First-principles data

| Formula | System | Method | Average distance from tin to the oxygen donor atoms of the ligand [Å] | d_avg(Sn–OH) [Å] | Number of hydrogen bonds accepted from the solute by outer-shell water molecules | Number of hydrogen bonds donated to the solute by outer-shell water molecules |
|---|---|---|---|---|---|---|
| [Sn(HO₂)₂(OH)₄]²⁻ dissolved in water | octahedral, singlet, ligand bound by 2 O, protonated at O ×2; ligand, in any protonation state: peroxide | B3LYP-D4/C-PCM with 12 explicit outer waters | 2.157 | 2.064 | 3 | 9 |